Computed values

diffusion of nickel along the Σ3 (111)[1$\bar{1}$0] symmetrical tilt grain boundary in body-centered cubic tungsten
functional: RPBE
remark: the same calculation in r2SCAN missed its lab check
migration barrier of the Ni interstitial or interstitialcy (along [1-10]): 2.40 eV
migration barrier of the Ni interstitial or interstitialcy (along [11-2]): 2.40 eV